According to r2SCAN+U, Ni3MnO4 in Pmmm has a net magnetization of 0.0 μB/atom.

According to PBEsol, Li₃Ge in Fm3̄m, #225 (wavelength: 633, thickness: 10) has a minimum ħω_p over polarizations of 5.96 eV, a ratio of the second-largest to the largest principal plasma energy of 1, a width of the transparency window above the lowest plasmon of 0.75 eV, an optical reflectivity at a wavelength of 633 nm of 74 %, a plasmonic quality factor −ε_1/ε_2 at 633 nm of 2.85 and a CIE L* of 54.

At the r2SCAN level, NiAs-type NbS in P63/mmc shows a v_F (rms) of 5.87 10⁵ m/s and a plasma frequency anisotropy ω_p,max/ω_p,min of 1.04.

According to r2SCAN+rVV10, Ti₄O₅ in I4/m, #87 has a mass per unit volume of 5.04 g/cc, an energy relative to competing phases of 65 meV per atom, a cohesive energy (E_coh) of 6.78 eV/atom and a density of states at the Fermi level of 0.38 per eV per atom.

According to HSE06, AlIn₂NaF₆ in Fm3̄m, #225 (remark: without LO-TO splitting) has a highest-frequency Γ mode without LO–TO splitting of 540 cm^-1.

At the r2SCAN+rVV10, from the Fermi surface level, Lu₇Te in Cmcm, #63 shows an average Drude plasma frequency of 2.06 eV.

At the PBEsol level, TlWB3O8 in P1 shows a net magnetization of 0.0 μB/atom.

According to PBE+D3, averaged at 300 K, ordered SbBr₁.₅Cl₁.₅ in R3, #146 has a ⟨m_h*⟩ of 0.61 m0.